DFT results

At the r2SCAN shifted to the HSE06 gap level, RuCuKF₆ [C2, No. 5] shows a refractive index at long wavelengths of 1.74, an electronic permittivity of 3.02, a refractive index at 589 nm of 2.65, a birefringence at long wavelengths of 0.511, a birefringence at 589 nm of 2.261 and an onset of direct absorption at 1 per μm of 2.26 eV.